DFT results

Crystal & Space group & Case & Theory & Remark & Result \\
\hline
ScCu2GaO4 & No. 12 & - & DFT (PBEsol) & - & ε(0) 13 \\
V3MoSe8 & P-6m2 & - & rVV10 & - & magnetization M 0.2 μB per atom \\
SrGeCl4 & No. 129 & - & optB88-vdW & - & E_f -1.8 eV/atom \\
CdHgSTe & No. 25 & -0.5% biaxial strain in the (001) plane & PET-MAD-S 1.6 (machine-learned potential) & - & atomic volume 30 A^3/atom \\
SbVSe4 & P-6m2 & +3% biaxial strain in the (11-20) plane & DFT (LDA) & - & computed E_g 0.0 eV \\
InScB2S6 & No. 148 & - & revTPSS & - & electron band mass 0.78 m₀ \\
Zr2TiPtSi4 & Pm & - & optB88-vdW & doubtful: the average over energy may be far from the value at the Fermi level itself, and can even change the other way & near-Fermi-level density of states (DOS, window half-width ≈ 0.2 eV) 0.459 states/eV per atom \\
Al2B3N2P3 & No. 8 & -1.5% uniaxial strain along [010] & DFT (LDA) & - & first-shell N bond distance (max.) 1.923 Å; mean lateral strain ε_lat 0.277 % \\